hydroxylated (1-102)-oriented α-Al2O3 slab with 4.1 singly coordinated and 4.1 bridging OH groups per nm², surface Al atom (bonded to 5 O, and to F of the adsorbate; 1.6 Å below the adsorbate-free surface's top heavy atom) beside reacted HF (split into F (on Al) and H (on O)), coverage 0.82 per nm² by r2SCAN+rVV10 (remark: other products may be lower) => shortest bond length Al-O 1.87 Å, longest bond length Al-O 2.04 Å, bond length Al-F (to the adsorbate) 1.75 Å